Calculated properties

| Crystal | Space group | Case | Theory | Result |
|---|---|---|---|---|
| Heusler ScPd$_{2}$Al | Fm$\bar{3}$m | - | DFT-PBEsol | phonon-limited resistivity at 300 K along the best direction 20.66 μΩ cm; ratio of the highest to the lowest resistivity by direction 1.00; phonon-limited resistivity at 77 K by Ziman's formula 4.44 μΩ cm; rise of the phonon-limited resistivity with temperature at 300 K 0.345 % per K; Drude lifetime of the electrons at 300 K 7.1 fs; plasma energy in PBEsol 5.79 eV |
| β1-Ni$_{3}$Si | - | - | DFT-PBEsol | phonon-limited resistivity at 300 K along the best direction 35.72 μΩ cm; ratio of the highest to the lowest resistivity by direction 1.00; phonon-limited resistivity at 77 K by Ziman's formula 4.91 μΩ cm; rise of the phonon-limited resistivity with temperature at 300 K 0.377 % per K; Drude lifetime of the electrons at 300 K 41.3 fs; plasma energy in PBEsol 1.82 eV |
| KAg$_{3}$In$_{2}$ | Cmcm | - | DFT-r2SCAN | phonon-limited resistivity at 300 K along the best direction 18.84 μΩ cm |
| VRu$_{4}$Ga$_{3}$ | R$\bar{3}$m | spin-orbit: if heavy | DFT-r2SCAN | phonon-limited resistivity at 300 K along the best direction 18.32 μΩ cm; ratio of the highest to the lowest resistivity by direction 1.56; phonon-limited resistivity at 77 K by Ziman's formula in r2SCAN, with any correction for spin-orbit coupling 2.97 μΩ cm; rise of the phonon-limited resistivity with temperature at 300 K in r2SCAN, with any correction for spin-orbit coupling 0.366 % per K; Drude lifetime of the electrons at 300 K in r2SCAN, with any correction for spin-orbit coupling 14.0 fs; plasma energy in r2SCAN, with any correction for spin-orbit coupling 4.10 eV |
| ScNi$_{4}$P$_{2}$ | P4$_{2}$/mnm | - | DFT-r2SCAN | phonon-limited resistivity at 300 K along the best direction 32.91 μΩ cm |
| Sc$_{2}$MgO | R$\bar{3}$m | - | DFT-r2SCAN | phonon-limited resistivity at 300 K along the best direction 46.08 μΩ cm |
| Ti$_{3}$AlC$_{2}$ | P6$_{3}$/mmc | - | DFT-PBEsol | phonon-limited resistivity at 300 K along the best direction 11.84 μΩ cm; ratio of the highest to the lowest resistivity by direction 5.20; phonon-limited resistivity at 77 K by Ziman's formula 1.00 μΩ cm; rise of the phonon-limited resistivity with temperature at 300 K 0.458 % per K; Drude lifetime of the electrons at 300 K 27.7 fs; plasma energy in PBEsol 3.30 eV |
| TlY5Te4 | I4/m | - | DFT-PBEsol | phonon-limited resistivity at 300 K along the best direction 35.60 μΩ cm; ratio of the highest to the lowest resistivity by direction 1.18; phonon-limited resistivity at 77 K by Ziman's formula 7.60 μΩ cm; rise of the phonon-limited resistivity with temperature at 300 K 0.349 % per K; Drude lifetime of the electrons at 300 K 10.8 fs; plasma energy in PBEsol 3.37 eV |
| BaMg$_{3}$Zn$_{2}$ | P6/mmm | - | DFT-r2SCAN | phonon-limited resistivity at 300 K along the best direction 25.44 μΩ cm |
| Mo | Im-3m | spin-orbit: if heavy | DFT-r2SCAN | phonon-limited resistivity at 300 K along the best direction 5.47 μΩ cm; ratio of the highest to the lowest resistivity by direction 1.00; phonon-limited resistivity at 77 K by Ziman's formula in r2SCAN, with any correction for spin-orbit coupling 0.59 μΩ cm; rise of the phonon-limited resistivity with temperature at 300 K in r2SCAN, with any correction for spin-orbit coupling 0.381 % per K; Drude lifetime of the electrons at 300 K in r2SCAN, with any correction for spin-orbit coupling 11.9 fs; plasma energy in r2SCAN, with any correction for spin-orbit coupling 8.67 eV |
| Zr4N5 | I4/m | - | DFT-PBEsol | phonon-limited resistivity at 300 K along the best direction 47.27 μΩ cm; ratio of the highest to the lowest resistivity by direction 1.35; phonon-limited resistivity at 77 K by Ziman's formula 6.44 μΩ cm; rise of the phonon-limited resistivity with temperature at 300 K 0.425 % per K; Drude lifetime of the electrons at 300 K 6.8 fs; plasma energy in PBEsol 3.55 eV |
| YTe3 | Cmcm | - | DFT-PBEsol | phonon-limited resistivity at 300 K along the best direction 11.49 μΩ cm; ratio of the highest to the lowest resistivity by direction 97.88; phonon-limited resistivity at 77 K by Ziman's formula 3.33 μΩ cm; rise of the phonon-limited resistivity with temperature at 300 K 0.348 % per K; Drude lifetime of the electrons at 300 K 8.2 fs; plasma energy in PBEsol 5.87 eV |